Computed values

When Sr3InO [Pm-3m] is calculated with LDA, the lowest zone-center optical phonon frequency (negative if imaginary) is 86.51 1/cm.